Calculated properties

[vdW-DF2] SiH3(NMe2) adsorbed on bare Pt(111), coverage 0.94 per nm², reacted: split into SiC2H6N (on Pt) and 3 × H (on Pt), 3 Si-H bonds opened: shortest Si-Pt bond length between adsorbate and surface = 2.31 Å
[rev-vdW-DF2] adsorbed SiF2 on the Si-terminated (011) facet of PtSi (axes chosen so that b < a < c): minimum adsorbate–surface Si–Pt distance = 2.44 Å, shortest bond from adsorbate Si to surface Si = 2.45 Å, d(F–Si) in the adsorbate = 1.61 Å